| formula | space group | case | theory | lowest q = 0 optical phonon frequency ν_opt (minus sign if imaginary) [cm-1] |
|---|---|---|---|---|
| cubic FeAg3 | No. 221 | on the lattice of AlAg3 | PBE | 95.85 |
| orthorhombic Ga4P3As | No. 38 | - | GFN1-xTB (tight binding) | 60.83 |